DFT results

ZrNbMoN$_{3}$ (P6$_{3}$22)
functional: MS-B86bl
average DOS within approximately ±0.4 eV of the Fermi level: 0.299 states/eV per atom

InAlMo$_{2}$O$_{8}$ (P$\bar{3}$m1)
functional: HSE06+BSE
binding energy of the lowest zero-momentum exciton: 1.185 eV
first bright exciton energy E$_{X}$: 3.140 eV
index of refraction at 589 nm (excitons included): 2.172

TiPtTe$_{4}$ (P$\bar{3}$m1)
functional: optB88-vdW
volume per atom: 28.2 Å3/atom

NO$_{2}$ (Im$\bar{3}$), at a pressure of 1 GPa
functional: HSE06+D3
computed E$_{g}$^dir: 4.554 eV

HfPtNiZn (F$\bar{4}$3m), under biaxial strain of -1% in the (111) plane
functional: MS-B86bl
volume per atom: 14.8 Å3/atom

InAl$_{3}$N$_{4}$ (P3m1), under biaxial strain of +2.4% in the (0001) plane
functional: WC
computed E$_{g}$^dir: 1.591 eV

ScGaCO (P6$_{3}$mc)
functional: MACE-MPA-0 (machine-learned potential)
formation energy: -1.44 eV/atom

InBN$_{2}$ (P$\bar{4}$m2), under biaxial strain of +0.75% in the (110) plane
functional: r²SCAN+rVV10
strain energy: 1.223 meV/atom
average in-plane stress (tensile positive): 2.718 GPa

Ga$_{2}$AlN$_{2}$P (Imm2), under biaxial strain of +0.5% in the (100) plane
functional: WC
computed E$_{gap}$: 0.00 eV

FeNbF$_{6}$ (Fm$\bar{3}$m), ε$_{biax}$ = +1% in the (001) plane, all other strains zero
functional: MVS
total magnetic moment per atom: 0.38 μ_B/atom

Cu2GaScS4 (I-42m)
functional: LDA
volume per atom: 18.8 Å3/atom

Sr3OSe2 (P-3m1), on the lattice of Sr3OS2
functional: DD-RSH-CAM
computed E$_{gap}$: 3.34 eV